Simulation summary

HSE06 gives CdIn4P4Se [R3m] (using the CdGa4P4Se cell parameters) a computed band gap E_g of 1.99 eV.
PBEsol predicts that BaSr2ZnSi2O8 [P-3m1] (remark: doubtful) has a m_h* (harmonic average over directions) of 3.594 m₀.
optB88-vdW predicts that ZnIn2 [Cmmm] (using the MgIn2 cell parameters) has a DOS within ~0.2 eV of E_F of 0.443 states/eV per atom.
SCAN gives In4As2PSb [I-4] (remark: doubtful: it includes the strain energy of another functional's geometry) a formation enthalpy of -0.28 eV/atom.
r²SCAN gives MgCu4P2 [P4_2/mnm] an atomic volume of 13.5 Å^3/atom.
CHGNet 0.3.0 (machine-learned potential) gives WCu3 [Pm-3m] a lowest ω_opt(Γ) (< 0 if imaginary) of 109.6 1/cm.
r²SCAN gives SrCuIn3 [I4mm] (using the LaCuIn3 cell parameters) a mean distance to the closest neighbouring atom of 2.748 Å and an avg. NN distance at the Sr site (16 neighbors) of 3.569 Å.
PBEsol+DMFT gives AgMnInTe3 [P1] a largest persistent d-electron local moment in the paramagnet of 4.798 μB and a largest instantaneous d-electron local moment of 4.820 μB.
EAM (force field) gives Pd5PtCu2 [I4/mmm] a bulk modulus B of 178 GPa.
r²SCAN predicts that CdHfO3 [R-3] (+2.4% biaxial strain in the (10-10) plane, other dimensions held) (remark: without LO-TO splitting) has a highest Γ-point phonon frequency of 625 1/cm.
HSE06 gives HfSn2 [Cmcm] a computed band gap E_g of 0.00 eV.
BEEF-vdW predicts that Ti7Ge [Pm-3] (on the lattice of V7Ge) has a DOS within ~0.2 eV of E_F of 1.480 states/eV per atom.
PBEsol gives Ta2V5 [I4/mmm] (using the Ta2Nb5 cell parameters) a lowest ω_opt(Γ) (< 0 if imaginary) of 31.43 1/cm.
PBEsol gives Na2LiAu3C6 [R32] a bulk modulus B of 39 GPa.
PBEsol gives Sc2H2O2SeS [Pm] a conduction-band effective mass of 1.80 m₀.
MGGAC predicts that tetragonal TmAgTe2 has a computed band gap E_g of 0.00 eV.